DFT results

## ordered Sn0.5Ge0.25Si0.25 [#164], neutral Ge vacancy (VGe), calculated in a cell of 32 atoms
HSE12s results
density of states within about 0.4 eV of the Fermi energy: 0.240 states/eV per atom

## Nb4Rh4As3P [#6]
DFT (r2SCAN) results
density of states within about 0.4 eV of the Fermi energy: 0.595 states/eV per atom
G_VRH: 76.64 GPa
Hill-averaged Young's modulus: 205.9 GPa
ΔE_mix vs. Pnma NbRhP and Pnma NbRhAs: -0.608 meV per atom
Voigt-Reuss-Hill Poisson ratio ν_VRH: 0.343
speed of sound (longitudinal, polycrystalline): 5.810 km/s

## Sc2AlSe [#166]
DFT (r2SCAN) results
density of states within about 0.4 eV of the Fermi energy: 0.388 states/eV per atom

## TaCu3Zn2 [#123]
DFT (r2SCAN) results
density of states within about 0.4 eV of the Fermi energy: 0.392 states/eV per atom

## Ag12GaSn3 [#123]
OFR2 results
density of states within about 0.4 eV of the Fermi energy: 0.308 states/eV per atom

## WPt8 [I4/mmm]
DFT (r2SCAN) results
density of states within about 0.4 eV of the Fermi energy: 0.795 states/eV per atom

## TiNb5C2N4 [#1], substitutional B impurity at the C site (BC) (next to 6 Nb), substitution level 1/8
r2SCAN+D3(BJ)-ATM results
density of states within about 0.4 eV of the Fermi energy: 0.376 states/eV per atom

## Co2AlSi2 [#164], substitutional As impurity at the Si site (AsSi), substitution level 1/18
DFT (LDA) results
density of states within about 0.4 eV of the Fermi energy: 0.312 states/eV per atom

## CdO [Fm-3m], N substituting for O, 1 in 16
MS-PBEl results
density of states within about 0.4 eV of the Fermi energy: 0.292 states/eV per atom

## Au4InSb3 [Cm]
DFT-PBEsol results
density of states within about 0.4 eV of the Fermi energy: 0.402 states/eV per atom

## TiV8Mo3 [#156]
BEEF-vdW results
density of states within about 0.4 eV of the Fermi energy: 0.860 states/eV per atom

## AuBi2Sb [#166], neutral Sb vacancy (VSb), calculated in a cell of 28 atoms
r2SCAN+SOC results
density of states within about 0.4 eV of the Fermi energy: 0.473 states/eV per atom